Simulation summary

formula  symmetry  system  theory  remark  result
Sr2Mg2SiGe  P4mm  -2.25% uniaxial strain along [110], other dimensions held  r²SCAN  without LO-TO splitting  top zone-centre optical mode 303 cm-1
K2LiAs  R3m  -  PET-OMat-S (machine-learned potential)  doubtful: it relaxed to a cell whose proportions differ from the given one's by over 8%  K0 9 GPa
ScLa  P-6m2  -  r²SCAN  -  mass per unit volume 4.970 g/cm3; mean nearest-neighbor separation 3.480 Å; lattice constant a 3.552 Å; cell parameter along the c axis 5.623 Å; mean bond length between the Sc site and its 12 nearest neighbours 3.516 Å
V2NbSb  Ama2  -  SevenNet-0 (machine-learned potential)  -  shear modulus (VRH average) 44.31 GPa; Hill Young's modulus EH 120.0 GPa; νH 0.354; longitudinal acoustic velocity (polycrystalline average) 4.955 km/s; aggregate shear-wave velocity VS 2.357 km/s; Debye temperature derived from elastic moduli 310.2 K
CuPd2Sn  Fm-3m  -  r²SCAN  without LO-TO splitting  top zone-centre optical mode 177 cm-1
YSn2N3  I4/mmm  -  HSE06  -  average volume per atom 14.3 Å3/atom
Ga2SiSe  I-42d  -  GAM  doubtful  mean clamped-ion dielectric constant 11.42; orientationally averaged refractive index in the long-wavelength limit 3.380
Mg2CdZnO4  R3m  -  MGGAC  -  electron effective mass m* 0.31 m_e